When Ca1 H1 K3 O8 P2 (C2/m) is calculated with DFT (r2SCAN), the electrons per atom (filled shells, O 2p) is 5.1 and the band centre from the valence band top (filled shells, O 2p) is -2.31 eV.
We ran r2SCAN+rVV10 on Cl8 Cs1 Hg2 V1 (P1̄) and found that its electrons per atom (filled shells, Cs 5p) is 6.0, its band centre from the valence band top (filled shells, Cs 5p) is -7.15 eV, its electrons per atom (filled shells, Hg 5d) is 10, its band centre from the valence band top (filled shells, Hg 5d) is -6.25 eV, its electrons per atom (filled shells, V 3d) is 3.4 and its band centre from the valence band top (filled shells, V 3d) is -1.87 eV.
When Ba1 F7 V2 (P2₁/c) is calculated with r2SCAN+U, the electrons per atom (filled shells, Ba 5p) is 6.0, the band centre from the valence band top (filled shells, Ba 5p) is -13.12 eV, the electrons per atom (filled shells, V 3d) is 3.2, the band centre from the valence band top (filled shells, V 3d) is -2.23 eV, the electrons per atom (filled shells, F 2p) is 5.6 and the band centre from the valence band top (filled shells, F 2p) is -6.28 eV.
When CaMnSbO6 (P-31c) is calculated with r2SCAN+U, the electrons per atom (filled shells, Mn 3d) is 4.7, the band centre from the Fermi level (filled shells, Mn 3d) is -3.70 eV, the electrons per atom (filled shells, Sb 5s) is 0.7, the band centre from the Fermi level (filled shells, Sb 5s) is -7.44 eV, the electrons per atom (filled shells, Sb 5p) is 1.0 and the band centre from the Fermi level (filled shells, Sb 5p) is -4.25 eV.